First-principles data

Task: estimate the r2SCAN meta-GGA result for monoclinic CaLaO6SbSr (#7).
Answer: elastic constant C46 5.8 GPa

Task: estimate the r2SCAN meta-GGA result for tetragonal B2Fe5Ti2W (#127).
Answer: R(450 nm) 60 %, R(550 nm) 62 %, R(633 nm) 60 % and R(650 nm) 60 %

Q: What does r²SCAN+U give for tetragonal F6Mg2Mn (#136)?
A: The Pugh's ratio B/G is 2.31, the speed of longitudinal sound waves is 6.81 km s⁻¹, the transverse speed of sound is 3.57 km s⁻¹, the average sound velocity is 3.99 km s⁻¹, the Debye temperature θD is 525 K and the κ_min is 1.5 W/m·K.

Q: What does r2SCAN meta-GGA give for orthorhombic Al3PdY (#62)?
A: The unscreened Drude plasma frequency ħω_p is 3.82 eV, the smallest principal Drude plasma energy ħω_p is 2.35 eV, the lowest plasmon energy ħω_pl is 15.03 eV, the plasmonic quality factor −ε1/ε2 at 633 nm is 0.03, the opaque-surface solar absorptance α_sol is 42 % and the daylight transmittance of a 10 nm film is 25 %.